First-principles data

We ran r²SCAN on LuPd$_{2}$Ge [No. 62] and found that its formation energy is -0.91 eV/atom.
When Sr$_{2}$VN$_{3}$ [No. 15] is calculated with r²SCAN, the formation energy is -1.35 eV/atom.
We ran r²SCAN on Ba$_{7}$SnTa$_{32}$O$_{88}$ [No. 149] and found that its formation energy is -3.15 eV/atom.
We ran HSEsol on AgCd$_{8}$In$_{15}$Br$_{32}$ [No. 8] and found that its formation energy is -0.80 eV/atom.
When Ca$_{2}$CdZnS$_{4}$ [No. 121] is calculated with r²SCAN, the formation energy is -1.47 eV/atom.
We ran r²SCAN+rVV10 on SrAu$_{5}$In [No. 119] and found that its formation energy is -0.47 eV/atom.
We ran r²SCAN on LaTaSi [No. 129] and found that its formation energy is -0.57 eV/atom.
We ran r²SCAN+rVV10 on ordered HgSe$_{0.5}$S$_{0.5}$ [No. 156] and found that its formation energy is -0.20 eV/atom.